{"formula": "P63mc BeO(10-10) on C2/c CaAl4O7(100)", "xc": "r2SCAN+rVV10", "work of separation per unit area [J/m²]": 1.12, "minimum atom–atom distance between film and substrate [Å]": 1.60, "interface dipole potential step ΔV [eV]": 1.61}